DFT results

Pb$_{2}$NiP$_{2}$O$_{8}$ (space group P2$_{1}$/c) by r2SCAN+U → net spin moment 0.0 μ_B/atom
C16H14CaN2O4 (space group C2/c) by r2SCAN+rVV10 → formation energy per atom -0.4 eV atom⁻¹
Ti2CoCu (space group P4/mmm) by r²SCAN → mean Bader atomic volume of titanium 10.5 Å³, mean Bader atomic volume of cobalt 17.8 Å³, mean Bader atomic volume of copper 16.9 Å³
CaKRb$_{2}$Cl$_{5}$ (space group Immm) by r2SCAN+rVV10 shifted to the HSE06 gap → n(0) 1.56, high-frequency dielectric constant ε$_{∞}$ 2.44, index of refraction at 589 nm 1.58, optical anisotropy Δn in the long-wavelength limit 0.014, birefringence at 589 nm 0.015, V$_{d}$ 47